r²SCAN+rVV10 run on FeSe₂F₂ in Cmmm finished: net magnetic moment μ = 0.00 Bohr magnetons per atom
r2SCAN meta-GGA run on GaCo₃Gd₃ in Cmcm finished: heat of formation = -0.22 eV atom⁻¹
r²SCAN+U run on VOF2 in P31 finished: average Bader volume per V atom = 7.0 Å^3, average Bader volume per O atom = 14.8 Å^3, average Bader volume per F atom = 13.8 Å^3
r2SCAN meta-GGA run on La2RhCuGe2 in P-6m2 finished: D(E_F) = 0.81 per eV per atom